Simulation summary

Within PBE, Au3Ba2K [P-3m1, trigonal] is found to have a formation energy of -0.59 eV atom⁻¹.

AgAlH4 [I-4] was studied in r2SCAN, where its V/N equals 13.6 Å^3/atom.